Experiment gives PbCO3 (Pnma) a band gap of 4.4 eV. At the HSEsol level, cerussite (PbCO3) [Pnma] shows a calculated band-gap energy of 4.5 eV. In experiments on CeO2 (Fm-3m), the band gap is 3.2 eV (bulk). According to HSE06 hybrid DFT, ceria (CeO₂) has a calculated band-gap energy of 3.6 eV.